crystal  theory  remark  activation energy for migration of the Mn–vacancy pair on Ru sites along [1-100] [eV]  activation energy for migration of the Mn–vacancy pair on Ru sites along [11-2-6] [eV]
Mn migration along the hcp Ru (11-21)[1-100] symmetric tilt GB  RPBE  the same calculation in r2SCAN missed its lab check  1.22  1.22